crystal & symmetry & theory & remark & magnetic moment [μB per atom] \\
\hline
CoBO2F & #5 & r²SCAN+rVV10 & - & 0.00 \\
ScP & #216 & DFT-r2SCAN & - & 0.00 \\
HoPd2Ge & #62 & DFT-PBE & 4f moments left out & 0.00 \\
La2HgO2Cl4 & #115 & DFT-r2SCAN & - & 0.00 \\
LiMnPO4 & #33 & DFT-HSE06 & - & 0.00 \\
Li2CrTiO4 & #74 & DFT-r2SCAN & - & 0.25 \\
InAl4P5 & I-4 & r²SCANh & - & 0.00 \\
U5ZrC3 & #156 & DFT-r2SCAN & the magnetic order is undecided & 0.00 \\
Li2ReO3 & #15 & DFT-r2SCAN & - & 0.00 \\
YCoB & P4/nmm & DFT-PBE & - & 0.00 \\
Fe4PdF15 & #5 & r²SCAN+U & - & 0.00 \\
KLuHgF6 & Imm2 & DFT-r2SCAN & - & 0.00 \\